{"formula": "La₂YAlO₆", "sg": "#187", "xc": "DFT-r2SCAN", "volume [Å³/atom]": 15.2}
{"formula": "CsAuCuCl₃", "sg": "#40", "xc": "DFT-PBE", "lattice constant a [Å]": 5.933, "lattice constant b [Å]": 14.03, "lattice constant c [Å]": 9.223, "density [g/cm³]": 4.326, "mean distance to the nearest neighbour [Å]": 2.548}
{"formula": "InGa₂As₂Sb", "sg": "#119", "case": "shear strain of +3.6% between the [110] and [001] directions", "xc": "DFT-PBEsol", "lowest optical phonon at the zone centre (negative if imaginary) [cm⁻¹]": 52.39}
{"formula": "NbGeO₄", "sg": "#119", "xc": "PET-OMAD-S (machine-learned potential)", "remark": "without LO-TO splitting", "highest zone-center phonon [cm-1]": 651}